Calculated properties

We ran HSE06-D3(BJ)//r2SCAN+rVV10 with a ωB97M-V cluster correction on the reaction O-Y(MeCp)2* + H2O → O-Y(MeCp)(OH)* + MeCpH (co-reactant's ligand exchange; following O-H* + Y(MeCp)3 → O-Y(MeCp)2* + MeCpH; the grafted Y is bonded to one O and one OH of the surface) on α-cristobalite SiO2(101) with a single-silanol density of 4.9 nm⁻² (1.63 nm² cell) (remark: r2SCAN+rVV10 missed its lab check on barriers) and found that its activation energy from the adsorbed state is 1.14 eV, its E(TS) − E(separated reactants) is 0.16 eV and its activation barrier for the reverse reaction, starting from the adsorbed products is 0.53 eV.